According to HSE06-D3(BJ)//r²SCAN+rVV10, the reaction Ga(C2H5)3(g) + NH2* → NH(Ga(C2H5)2)* + C2H6(g) (exchange with a surface group; the two bonds swap partners) at a surface Al atom on AlN(0001) with co-adsorbed H on surrounding sites (75% H coverage of the top-layer atoms, H bonded to a neighbouring Al, lateral cell area 1.00 nm²) (remark: not checked against measurements; the surface rearranged as it relaxed) has a reaction energy (from the separated reactants to the separated products) of -1.43 eV, a reaction energy (from the separated reactants to the adsorbed products, before desorption) of -2.21 eV and a desorption energy of the gaseous product of 0.78 eV.
At the B2GP-PLYP-D3(BJ)//ωB97X-D3(BJ) level, the gas-phase dissociative electron attachment e⁻ + V(NHMe)4 → V(NHMe)3 + NHMe⁻ (remark: not checked against measurements) shows a thermochemical threshold energy at 0 K of 3.07 eV.
According to r²SCAN+rVV10//rev-vdW-DF2, AlH(CH3) adsorbed on the Al-terminated Al3Ta(110) surface precovered with 17.2 Al atoms/nm² (lateral cell area: 1.4 nm²) (remark: the same calculation in rev-vdW-DF2 missed its lab check on clean surfaces) has a formation energy (against Al(s) and CH4(g)) of 0.24 eV and a change in adsorption energy from the clean surface (positive if weaker) of 0.23 eV.
According to r²SCAN ΔSCF on r²SCAN+rVV10 geometries, a surface Ti atom (bonded to 8 Si, and to N of the adsorbate; 0.1 Å above the adsorbate-free surface's top heavy atom; one of 2 alike) beside intact adsorbed Ti(NMe2)4 on clean C54-TiSi2(001) (coverage 0.64 × 10¹⁴ cm⁻²) (remark: its lab check passed, but had no case like this; the thin slab distorts; the surface is metastable, as it has a lower form; partly dissociated, with a bond stretched by over 18%) has a core-level Ti 2p3/2 binding-energy shift (relative to the substrate's own line) of 0.84 eV, an initial-state part of the Ti 2p3/2 shift (relative to the substrate's own line) of 1.12 eV and a final-state (screening) part of the Ti 2p3/2 shift (relative to the substrate's own line) of -0.28 eV.
According to DFT-HSE06, a Mg dopant on a Si site paired with a Ti dopant on a Si site (MgSi–TiSi) in 4H-SiC (4H polytype, charge -1, spin 1/2, on the quasi-cubic site of Si and the quasi-cubic site of Si, about C1 symmetry, nucleus: C with 4 Si at 1.88 to 1.90 Å, 2.86 Å from the atom with the most spin) has an isotropic ¹³C hyperfine coupling a of 15.6 MHz, an axial ¹³C hyperfine coupling b (A∥ = a + 2b) of 7.16 MHz, a net spin on the atom (in its Voronoi cell) of 0.063 electrons, a net s spin on the atom (in its PAW sphere) of 0.003 electrons and a net p spin on the atom (in its PAW sphere) of 0.038 electrons.
At the DFT-r2SCAN level, an O atom (bonded to 2 In and 2 Zn; 3.55 Å from the defect) at interstitial H (charge -1; as a hydroxyl; nearest metals Zn at 2.5 Å, In at 2.8 Å, Zn at 2.9 Å, Zn at 3.1 Å and In at 3.1 Å) in amorphous In-Zn-O with In:Zn = 1:2 (remark: such values missed their lab check; a learned potential made the glass; it may ionize in a larger cell; metals trap two of the electrons, and in HSE06 such forms are almost never as stable as charge +1) shows a quadrupole coupling C_Q of ¹⁷O of -2.40 MHz and a field-gradient asymmetry η of 0.59.
At the RPBE on rescaled r²SCAN geometries level, a free-standing (110) slab, 0.71 nm thick, of tetragonal ZrAl3 in I4/mmm, tetragonal (D023, 5 atomic planes, Al termination on top and bottom) (remark: this method missed its lab check on elements' work functions) shows a work function of 3.99 eV.
At the HSE06-D3(BJ)//r²SCAN+rVV10 with a ωB97M-V cluster correction level, the reaction Si-H* + PO(OMe)3 → Si-PO(OMe)2* + MeOH (ligand exchange on a hydrogen-ended surface) on H/Si(100)-(2×1) with one H at each end of every dimer (lateral cell size 1.18 nm²) (remark: not checked against measurements) shows an activation barrier (from the adsorbed state) of 3.04 eV, a transition-state energy (relative to the separated reactants) of 2.46 eV, a reverse barrier (from the adsorbed products) of 2.41 eV and an overall barrier (largest rise from any state to a later one, desorption included) of 3.04 eV.
According to DFT-r2SCAN, a Ba dopant on a Hf site paired with a S dopant on an O site (BaHf–SO) in baddeleyite-type HfO2 (global-minimum configuration found for each charge state) (remark: not checked against measurements) has a lowest principal value of the elastic dipole (positive if it expands the crystal) (charge 0) of 15.2 eV, a middle principal value of the elastic dipole (positive if it expands the crystal) (charge 0) of 31.4 eV and a highest principal value of the elastic dipole (positive if it expands the crystal) (charge 0) of 41.7 eV.
According to PBE0-D3(BJ)/SMD//B3LYP-D4 with no outer waters, the aqueous equilibrium [Ti(OH)4(H2O)2] + NH3 ⇌ [Ti(NH3)(OH)4(H2O)] + H2O (remark: not checked against measurements, and ωB97M-V/SMD's mean absolute error on binding constants is 9.3 log units) has a log10 of the equilibrium constant at 25 °C of 3.7.
At the DFT-r2SCAN level, an O atom (bonded to 2 Ga and 1 Zn; 3.71 Å from the defect) at interstitial H (charge -1; as H on metal; nearest metals In at 1.7 Å, Zn at 2.7 Å, Zn at 2.9 Å, Ga at 3.3 Å and Ga at 3.8 Å) in amorphous indium gallium zinc oxide with an atomic ratio of In:Ga:Zn = 2:3:1 (remark: not checked against measurements; a learned potential made the glass; usually not the lowest form at this charge; includes a lasting rearrangement of the glass; without the cell's charged background, about 0.2 eV higher per unit of positive charge; with the core hole its sign may differ) shows an initial-state O 1s binding-energy shift (relative to its element's mean in the defect-free film) of -0.14 eV and an initial-state O 1s binding-energy shift (relative to the same atom without the defect) of -0.13 eV.
At the r²SCAN + Landauer transport level, F at the (114)[1-10] Σ9 STGB of fcc Cu (occupying Cu lattice sites, 3.69 solutes per nm²) (remark: this method missed its lab check on pure metals' clean boundaries; a lower structure may exist; the solute changed the boundary's structure; may not be converged) shows a specific resistance added to the clean boundary's of 0.283 fΩ m², a specific resistance of 0.401 fΩ m², a mean electron reflection probability of 31.2 % and a Landauer conductance per area of 0.7788 ×10¹⁵ S/m².
According to LAK on r²SCAN geometries, an O atom (bonded to 2 Ga and 1 Zn; 3.15 Å from the defect) at interstitial H (charge +1; as a hydroxyl; nearest metals Ga at 2.3 Å, Zn at 2.4 Å, Zn at 2.8 Å, Ga at 3.0 Å and Ga at 3.3 Å) in amorphous Ga-Zn-O with Ga:Zn = 5:1 (remark: such values missed their lab check; a learned potential made the glass) has a quadrupole coupling C_Q of ¹⁷O of 5.06 MHz.
According to HSE06 on r²SCAN geometries, an O atom (bonded to 3 Ga at 1.85 to 1.92 Å) in amorphous In-Ga-O with In:Ga = 1:5 (melt-quench model no. 8, without defects) (remark: such values missed their lab check; a learned potential made the glass) has a quadrupole coupling C_Q of ¹⁷O of 4.93 MHz.
According to binary-encounter-Bethe (BEB) theory on G0W0 levels//ωB97X-D3(BJ), gaseous Mo(iPrCp)2H (name: hydridobis(isopropylcyclopentadienyl)molybdenum) (remark: not checked against measurements) has a peak total electron-impact ionization cross section of 50.5 Å² and an electron energy at the peak of the ionization cross section of 69 eV.
According to RPBE//r²SCAN+rVV10, the ligand transfer F* + Zn(acac)2 → acac* + ZnF(acac), which hands acac to a top Zn atom (originally bonded to 4 F and 1 O) on (10-10) surface of fluorinated wurtzite-type ZnO, 11.9 F atoms/nm² (A = 1.34 nm² per surface cell) (remark: not checked against measurements; the surface is metastable, as it has a lower form) has an energy of the most strongly bound state found (relative to the separated reactants) of 1.28 eV and a reaction energy (from the most strongly bound state found to the separated products) of -0.15 eV.